Calculated properties

Calculations on orthorhombic Ac2AgF8Rb (space group Pmmm, orthorhombic) with r2SCAN+SOC yield a valence spin splitting of 0.00 meV, a valence spin splitting coefficient α of 0.00 eV Å, a conduction spin splitting of 0.00 meV and a conduction spin splitting coefficient α of 0.00 eV Å.

With r2SCAN meta-GGA, we obtain for rhombohedral CoNi2RhSc4 (space group R-3m, rhombohedral) a reflectance (450 nm) of 37 %, a reflectance (550 nm) of 40 %, a reflectance (633 nm) of 46 % and a reflectance (650 nm) of 48 %.